{"formula": "monoclinic Al5GaS6", "sg": "Cm", "xc": "rev-vdW-DF2", "calculated electronic band gap [eV]": 1.59}
{"formula": "monoclinic ordered Al0.5Ga1.5S2Se", "sg": "Cm", "xc": "GGA-PBEsol", "calculated electronic band gap [eV]": 2.32}